First-principles data

We ran r2SCAN meta-GGA on a Ga atom (bonded to 4 O; 3.36 Å from the defect) at an O vacancy (charge 0; the missing O was bonded to 2 In and 1 Ga; nearest metals In at 1.5 Å, Ga at 1.9 Å, Zn at 3.0 Å, In at 3.1 Å and Ga at 3.4 Å) in low-density amorphous InGaZnO4 (4.75 g/cm³) (remark: such values missed their lab check; a learned potential made the glass; includes a lasting rearrangement of the glass) and found that its quadrupole coupling C_Q of ⁷¹Ga is -15.6 MHz and its field-gradient asymmetry η is 0.36.